Computed values

crystal; space group; system; method; remark; core-level Zr 3d binding-energy shift (relative to the perfect crystal) [eV]; initial-state part of the Zr 3d shift (relative to the perfect crystal) [eV]; final-state (screening) part of the Zr 3d shift (relative to the perfect crystal) [eV]
ZrSiO4; I4_1/amd, no. 141; complex of a substitutional N impurity at the O site and a substitutional N impurity at the O site, charge 0, atom: Zr with 2 N at 2.07 to 2.24 Å and 6 O at 2.10 to 2.41 Å, 2.1 Å from the defect; r2SCAN ΔSCF; such values missed their lab check, which had only other elements; -1.08; -0.92; -0.16